Calculated properties

compound, space group, method, remark, result
ScMn2Al, P4mm, DFT-r2SCAN, -, principal EFG component V_zz at the Sc site -0.04 ×10²¹ V/m²; principal EFG component V_zz at the Al site -1.79 ×10²¹ V/m²; η of the EFG at Al 0.00; magnitude of C_Q(Al) 6.33 MHz; highest Al NQR frequency 1.90 MHz
CaYPd4, No. 216, DFT-r2SCAN, "metallic, and in good metals electrons carry most of the heat", B/G ratio 2.87; longitudinal elastic wave velocity (v_l) 4.58 km s⁻¹; transverse speed of sound 2.23 km s⁻¹; mean sound velocity v_m 2.51 km s⁻¹; Debye temp. 282 K; minimum lattice contribution to the thermal conductivity 0.71 W/m·K
MgPtZn, P-62m, DFT-r2SCAN, -, principal EFG component V_zz at the Mg site 0.83 ×10²¹ V/m²; η of the EFG at Mg 0.08; magnitude of C_Q(Mg) 3.97 MHz; highest Mg NQR frequency 1.19 MHz; principal EFG component V_zz at the Zn site -2.83 ×10²¹ V/m²; η of the EFG at Zn 0.21
BaZnIn4, No. 63, DFT-r2SCAN, -, E_f -0.3 eV per atom
In5SnBi2, No. 55, r2SCAN+rVV10, -, worst-axis resistivity scaling figure of merit ρ_0 × λ 14.6 ×10⁻¹⁶ Ω m²
Ba2Ni2Sb2N, No. 12, DFT-r2SCAN, -, mean atomic volume 24 Å³/atom
K4MnMo4O15, No. 147, r2SCAN+U, -, 15 component of the elastic stiffness tensor in Voigt notation 1.1 GPa
NaCu2ZrCl8, No. 2, r2SCAN+rVV10, -, calculated energy band gap 0.3 eV
HfZr3N, No. 31, DFT-r2SCAN, -, calculated SOC-corrected band gap 0.00 eV
LaTaON2, No. 26, DFT-r2SCAN, -, first-order pressure coefficient of the electronic gap -44.0 meV/GPa; calculated change in band gap per unit volumetric strain 7.46 eV; calculated derivative of the smallest direct gap with respect to ln V 8.69 eV; bulk modulus B 170 GPa
RbYSe4, No. 125, r2SCAN+rVV10, -, principal EFG component V_zz at the Rb site -3.48 ×10²¹ V/m²; η of the EFG at Rb 0.00; magnitude of C_Q(Rb) 11.2 MHz; highest Rb NQR frequency 5.62 MHz; principal EFG component V_zz at the Y site 1.75 ×10²¹ V/m²; η of the EFG at Y 0.00
HfRhAl, No. 62, DFT-r2SCAN, -, worst-axis resistivity scaling figure of merit ρ_0 × λ 25.9 ×10⁻¹⁶ Ω m²